| Compound | Symmetry | System | Method | Remark | ΔE_B(Li 1s) relative to Li_i (q = +1) [eV] | Initial-state component of the Li 1s XPS chemical shift, referenced to the lithium interstitial in the +1 charge state [eV] | Final-state relaxation contribution to the Li 1s BE shift (reference: Li interstitial at charge +1) [eV] |
|---|---|---|---|---|---|---|---|
| α-quartz SiO2 | No. 154 | Ge_{Si}-Li_{i}, charge -1, atom: Li with 4 O at 1.74 to 2.18 Å, part of the defect | r²SCAN ΔSCF | such values missed their lab check, which had only other elements | -4.13 | -4.07 | -0.06 |